Simulation summary

InGaZnO4 in a low-density amorphous state at 5.24 g/cm³, Zn atom (neighbours O at 1.90, 1.95, 2.07 and 2.13 Å; nearest metal Ga at 2.83 Å), quenched sample no. 6, free of defects | HSE06 ΔSCF on r2SCAN geometries (remark: not checked against measurements; a learned potential made the glass) | Zn 2p core-level binding energy shift relative to the Zn average in the defect-free film: 0.23 eV
amorphous indium-zinc oxide (1:3 In:Zn), Zn atom (neighbours O at 2.04, 2.04, 2.07 and 2.08 Å; H at 1.68 Å; nearest metal Zn at 2.72 Å; 1.68 Å from the defect) at interstitial H (charge -1; as H on metal; nearest metals Zn at 1.7 Å, Zn at 1.7 Å, Zn at 2.6 Å, In at 3.0 Å and Zn at 3.1 Å) | HSE06 ΔSCF on r2SCAN geometries (remark: not checked against measurements; a learned potential made the glass; usually not the lowest form at this charge; includes a lasting rearrangement of the glass; without the cell's charged background, about 0.2 eV higher per unit of positive charge) | Zn 2p core-level binding energy shift relative to the Zn average in the defect-free film: -0.30 eV